First-principles data

baddeleyite-type HfO2, niobium substitutional on hafnium neighboring a sulfur substitutional on oxygen by DFT-HSE06 (remark: Nb_Hf–S_O(+7) may not be converged; a level of Nb_Hf–S_O may be missing) -> μ_spin(q = +7) 0 Bohr magnetons